Simulation summary

clean (001) surface of C54-TiSi2, tetrakis(ethylmethylamido)hafnium adsorbed, supercell area of 1.57 nm² by r2SCAN+rVV10 (remark: includes a rearrangement of the surface; the slab has a lower form) -> nearest-neighbor distance from the molecule's N to surface Ti 2.12 Å, nearest-neighbor distance from the molecule's Hf to surface Si 2.88 Å, maximum Hf-N bond elongation upon adsorption 17 %, net molecular charge in the adsorbed state (Bader partitioning) -0.27 e
bare TiN(100), dicarbonyl(methylcyclopentadienyl)(nitrosyl)molybdenum adsorbed, 1.16 nm² cell by r2SCAN+rVV10 -> nearest-neighbor distance from the molecule's N to surface Ti 1.99 Å, nearest-neighbor distance from the molecule's O to surface Ti 2.03 Å, maximum N-O bond elongation upon adsorption 11 %, net molecular charge in the adsorbed state (Bader partitioning) -1.47 e